Computed values

| Compound | Symmetry | Case | Functional | Remark | Result |
|---|---|---|---|---|---|
| In₂BAs₃ | P3m1, no. 156 | - | GGA-PBEsol | - | density of states N(E) averaged over approximately E_F ± 0.2 eV 0.068 states/eV per atom |
| EuZn2Ge2 | P4/nmm | +4.5% biaxial strain in the (110) plane, other dimensions held | GGA-PBEsol | doubtful | density of states N(E) averaged over approximately E_F ± 0.2 eV 0.502 states/eV per atom; spin polarisation of the electronic states near the Fermi level 56.04 % |
| ZrAgZnC₂ | I4̄m2, no. 119 | under biaxial strain of -0.8% in the (001) plane | r²SCAN | - | density of states N(E) averaged over approximately E_F ± 0.2 eV 0.407 states/eV per atom; strain energy 1.522 meV per atom; ⟨σ_∥⟩ (tension positive) -1.641 GPa |
| KCuMoN₂ | P4̄m2, no. 115 | - | GGA-PBE | - | density of states N(E) averaged over approximately E_F ± 0.2 eV 0.558 states/eV per atom |
| CdRuPAs | R3m | - | LDA | - | density of states N(E) averaged over approximately E_F ± 0.2 eV 0.715 states/eV per atom; average Fermi velocity 4.154 10⁵ m/s |
| PtNiTe₂ | R3m, no. 160 | - | AM05 | - | density of states N(E) averaged over approximately E_F ± 0.2 eV 0.503 states/eV per atom; average Fermi velocity 6.954 10⁵ m/s |
| TaCrAlC | P3̄m1, no. 164 | at 10 GPa | r²SCAN | - | density of states N(E) averaged over approximately E_F ± 0.2 eV 0.350 states/eV per atom |
| VMoSe₃Te | P3m1, no. 156 | - | rev-vdW-DF2 | doubtful | density of states N(E) averaged over approximately E_F ± 0.2 eV 0.256 states/eV per atom; spin polarisation of the electronic states near the Fermi level -27.22 % |